Simulation summary

Task: estimate the DFT (r2SCAN) result for a (100) slab of Ta8Nb5 intermetallic in P-1 (slab thickness = 5.2 Å).
Answer: calculated E_g 0.0 eV

Task: estimate the r2SCAN+rVV10 result for a neutral Ru-on-Al antisite in RuCoAl in F-43m (24-atom cell).
Answer: DOS near E_F (about ±0.4 eV) 0.622 states/eV per atom, spin polarization P close to the Fermi level -26.02 %, total spin magnetic moment of the cell 21.59 μB and maximum atom-resolved spin moment 2.132 μB

Q: What does DFT-PBEsol give for the Vac_Se^0 defect (site 7 of 8) in Cu4Ga3AlSe8 (copper gallium aluminum selenide) in P1 (32-site supercell)?
A: The calculated largest energy gap near the Fermi level is 0.811 eV and the calculated highest occupied to lowest unoccupied eigenvalue gap is 0.811 eV.

Task: estimate the AM05 result for Sr2WO4 (strontium tungsten oxide) in Fmmm.
Answer: atomic volume 14 Å³ per atom

Q: What does MACE-MPA-0+D3(BJ) (machine-learned potential) give for BiNO4 in Aem2?
A: The bulk modulus is 37 GPa.

Task: estimate the DFT (LDA) result for the (110) surface of Ti2V2Ir in I4/mmm (8.6 Å film).
Answer: electron work function 4.2 eV

Task: estimate the HSE06+D3 result for an ultrathin sheet of InAlS2Se in Cmc2_1 (layer count 2).
Answer: nearest-neighbor distance averaged over all atoms 2.331 Å, thickness excluding van der Waals radii 17.37 Å and avg. interlayer spacing 9.981 Å

Task: estimate the hybrid DFT (HSE06) result for the Al_Si defect (12-fold site) in Ti10Si7 (titanium silicide) in P-31m (1 in every 14 substituted).
Answer: DOS near E_F (about ±0.4 eV) 0.517 states/eV per atom

Task: estimate the PET-OMat-S (machine-learned potential) result for Sc5RhAu4 in P4/mmm.
Answer: softest optical mode frequency at q = 0 (negative if unstable) 37.78 cm-1

Q: What does BLYP give for AuCu5Sn6 in P-31m?
A: The DOS near E_F (about ±0.4 eV) is 0.345 states/eV per atom.

Q: What does DFT-PBEsol give for Sn4Si4CGe7 in Cm?
A: The VRH shear modulus G is 41.07 GPa, the Hill-averaged Young's modulus is 102.8 GPa, the Poisson's ratio (Hill) is 0.251 and the Vickers hardness H_V from an empirical formula is 6.202 GPa.

Task: estimate the TM result for the Pb_Ge defect in Sc4GeS2 in P2_1/m (1 in every 4 substituted) (remark: doubtful: it includes the strain energy of another functional's geometry).
Answer: substitution energy 1.1 eV

Task: estimate the hybrid DFT (HSE06) result for Pt substituting for Sn in Ca2SnO4 in Pbam (1 in 4) (remark: doubtful: it includes the strain energy of another functional's geometry).
Answer: substitution energy 3.5 eV

Q: What does rev-vdW-DF2 give for SnGeS3 in P2_1/c?
A: The formation energy per atom is -0.5 eV atom⁻¹.

Q: What does r2SCAN+SOC give for a (010) slab of CaIr2B2 (calcium iridium boride) in Fddd (slab thickness = 6.9 Å)?
A: The electron work function is 4.4 eV.

Q: What does r2SCAN+SOC give for Cd substituting for W in WPt2 in Immm (1 in 9) (remark: doubtful: it includes the strain energy of another functional's geometry)?
A: The substitution energy is 1.0 eV.